DFT results

PBEsol predicts that In4AsSb3 [R3m] has a cell volume per atom of 33.0 Å³/atom. r2SCAN gives Ru2GaP [P21] (-3% uniaxial strain along [001], other dimensions held) (remark: doubtful: the gap is so narrow that the bands may be crossed or inverted) a calculated band gap of 0.13 eV. PET-OMAD-S (machine-learned potential) predicts that trigonal Zn2SSe [P3m1] (-2.4% biaxial strain in the (0001) plane) has a strain energy of 10.74 meV/atom and a direction-averaged in-plane stress σip (positive for tension) of -3.549 GPa. PBE gives a 2D sheet of gallium monosulfide (on the lattice of GaSe) a VBM depth below vacuum of 6.07 eV. r²SCAN+rVV10 gives Ti2V2Si3Pd [Pmmm] (on the lattice of Ti2V2Si3Ge) a calculated band gap of 0.00 eV. revPBE gives monoclinic Sn2WZrSe4S4 [C2/m] (-0.75% biaxial strain in the (100) plane) a strain energy of 0.660 meV/atom and a direction-averaged in-plane stress σip (positive for tension) of -0.477 GPa. r2SCAN gives tetragonal TaWN2 (tantalum tungsten nitride) [P4/mmm] (remark: doubtful) a mean Fermi velocity ⟨vF⟩ of 6.682 10⁵ m/s. PBEsol gives monoclinic Co-Cu compound CoCu [P2/m] a cell volume per atom of 10.9 Å³/atom. SevenNet-0 (machine-learned potential) predicts that monoclinic HfZrNb2N4 (hafnium zirconium niobium nitride) [P2/m] has a compression modulus of 257 GPa. PBE predicts that a sheet of Zr2VWSe8 (remark: not the ground state) has a density of states within about 0.2 eV of the Fermi energy of 0.565 states/eV per atom and a spin polarization near EF of 38.33 %. HSE06@PBE gives HgZn3S4 [P3m1] a calculated smallest direct gap of 1.738 eV. PBE gives orthorhombic In3Sb (indium antimonide) [Pmm2] (-2.4% biaxial strain in the (100) plane) a calculated band gap of 0.00 eV. PBEsol predicts that a sheet of MoTe2 has a calculated smallest direct gap of 1.205 eV. HSE06 gives a 2D sheet of GaInSSe a calculated band gap of 2.46 eV. PET-OMAD-S+D3(BJ) (machine-learned potential) gives NaTl3Li4S4 [P-43m] a frequency of the lowest Γ-point optical mode (negative values denote imaginary frequencies) of -77.09 cm-1. HSE06 gives tetragonal sodium lanthanum titanate [P4/mmm] a calculated smallest direct gap of 3.714 eV. HSE06@PBE gives monoclinic Cs2AlGaS4 (cesium aluminum gallium sulfide) [C2] (+2.4% biaxial strain in the (001) plane) a calculated smallest direct gap of 4.206 eV. PET-MAD-S 1.6 (machine-learned potential) predicts that tetragonal Sr-Sn-Pb compound SrSnPb2 [P4/mmm] has a cell volume per atom of 30.7 Å³/atom. PBE gives tetragonal Au-Cu-Bi compound AuCuBi [P4/nmm] a density of states within about 0.2 eV of the Fermi energy of 0.365 states/eV per atom. PET-OMat-S (machine-learned potential) gives Cd7Se2Te5 [R3m] a frequency of the lowest Γ-point optical mode (negative values denote imaginary frequencies) of 16.83 cm-1. WC predicts that tetragonal RbScRu2O6 (rubidium scandium ruthenium oxide) [I-42m] has a density of states within about 0.2 eV of the Fermi energy of 0.648 states/eV per atom. PBEsol predicts that trigonal Ag-Au compound Ag9Au5 [P3m1] has a calculated band gap of 0.00 eV. LAK gives Ba3Zr2S4Te3 [I4mm] (at 6 GPa) a density of states within about 0.4 eV of the Fermi energy of 0.125 states/eV per atom. PBEsol+U gives orthorhombic Sr2Mn2O5 (strontium manganese oxide) [Pbam] (spins alternating (100) planes) a magnetic moment per atom of 0.00 μB per atom.